Simulation summary

| Formula | Symmetry | System | Theory | Result |
|---|---|---|---|---|
| NiAg2In6 | P-3m1 | (0001) surface, slab: large | r2SCAN | adsorption energy of COOH by r2SCAN -0.34 eV; adsorption energy of HCOO by r2SCAN -1.37 eV; adsorption energy of COOH less that of HCOO by r2SCAN 1.030 eV |
| cobalt gallium germanide Co4GaGe3 | No. 146 | (11-20) surface plane, slab: large | r2SCAN | adsorption energy of COOH by r2SCAN -0.93 eV; adsorption energy of HCOO by r2SCAN -1.35 eV; adsorption energy of COOH less that of HCOO by r2SCAN 0.42 eV |
| germanium arsenide (GeAs) | No. 160 | (0001) surface plane, slab: large | r2SCAN | adsorption energy of COOH by r2SCAN -0.39 eV; adsorption energy of HCOO by r2SCAN -0.47 eV; adsorption energy of COOH less that of HCOO by r2SCAN 0.07 eV |
| NiSeS | No. 74 | (001) surface plane, slab: large | r2SCAN | adsorption energy of COOH by r2SCAN -0.58 eV; adsorption energy of HCOO by r2SCAN -0.65 eV; adsorption energy of COOH less that of HCOO by r2SCAN 0.08 eV |
| NiAu2Ga4Ge2 | P-3m1 | (01-11) surface, slab: large | r2SCAN | adsorption energy of COOH by r2SCAN -0.58 eV; adsorption energy of HCOO by r2SCAN -1.58 eV; adsorption energy of COOH less that of HCOO by r2SCAN 1.000 eV |
| Co8Ga | I4/mmm | (301) surface | r2SCAN | adsorption energy of COOH by r2SCAN -1.29 eV; adsorption energy of HCOO by r2SCAN -1.67 eV; adsorption energy of COOH less that of HCOO by r2SCAN 0.38 eV |
| CoTeSe | No. 198 | (100) surface plane, slab: large | r2SCAN | adsorption energy of COOH by r2SCAN -0.61 eV; adsorption energy of HCOO by r2SCAN -0.98 eV; adsorption energy of COOH less that of HCOO by r2SCAN 0.37 eV |
| TiSeS | No. 74 | (110) surface plane, slab: large | r2SCAN | adsorption energy of COOH by r2SCAN -1.06 eV; adsorption energy of HCOO by r2SCAN -1.43 eV; adsorption energy of COOH less that of HCOO by r2SCAN 0.37 eV |
| Ni-Cu-In-Sn compound NiCu2In5Sn | No. 156 | (0001) surface plane, slab: large | r2SCAN | adsorption energy of COOH by r2SCAN -0.57 eV; adsorption energy of HCOO by r2SCAN -1.45 eV; adsorption energy of COOH less that of HCOO by r2SCAN 0.88 eV |
| FeCo2P3 | Pnma | (031) surface, slab: large | r2SCAN | adsorption energy of COOH by r2SCAN -0.95 eV; adsorption energy of HCOO by r2SCAN -1.13 eV; adsorption energy of COOH less that of HCOO by r2SCAN 0.18 eV |
| manganese iron nitride MnFe3N5 | No. 156 | (0001) surface plane, slab: large | r2SCAN | adsorption energy of COOH by r2SCAN -0.72 eV |
| silver bismuth arsenide Ag4Bi7As8 | No. 11 | (001) surface plane, slab: large | r2SCAN | adsorption energy of COOH by r2SCAN -0.92 eV; adsorption energy of HCOO by r2SCAN -0.88 eV; adsorption energy of COOH less that of HCOO by r2SCAN -0.05 eV |